We ran r2SCAN on HSE06 geometries on antimony on the gallium site in GaP (gallium monophosphide) (charge -1, spin 1/2, about C3v symmetry, nucleus: P with 3 Ga at 2.32 to 2.35 Å and 1 Sb at 2.59 Å, 2.59 Å from the atom with the most spin, mean of 3 alike) (remark: the isotropic part lacks core polarization) and found that its isotropic ³¹P hyperfine coupling a is 17.2 MHz and its axial ³¹P hyperfine coupling b (A∥ = a + 2b) is 17.6 MHz.